[DFT (r2SCAN)] SiC in F-43m, Si vacancy at the C core of the 90° Shockley partial, Burgers vector 1/6⟨112⟩, line along ⟨110⟩, glide plane (111), core structure: glide set, with the double-period reconstruction, one defect per 12.3 Å of line (remark: not checked against measurements; a neighbour fills the vacancy at the core or in the bulk): Fermi level above the bulk VBM at which the defect at the core changes between charge states +2 and +1 = 0.58 eV, Fermi level above the bulk VBM at which the defect at the core changes between charge states +1 and 0 = 0.99 eV